Simulation summary

Nb₄TiN₅ (I4/mmm), (110) surface, 6.6 Å thick layer | DFT-PBE | surface energy per unit area: 1.33 J m-2
CaCO (I4mm), (100) surface, 7.2 Å thick layer | DFT-PBEsol | mean nearest-neighbour distance: 1.640 Å | slab thickness between the outermost nuclei: 5.953 Å | shortest nearest-neighbor distance: 1.224 Å
Al₂SeS (P6̄m2), neutral antisite aluminum on the sulfur sublattice, periodic cell with 72 atoms | PBE+D3 | total magnetic moment per cell: 1 μ_B | max. atomic spin moment ms: 0.050 μ_B
Ta2N (I41/amd), (110) surface, 7.7 Å film | DFT-PBEsol | density of electronic states g(E) within roughly 0.2 eV on either side of the Fermi level: 0.735 states/eV per atom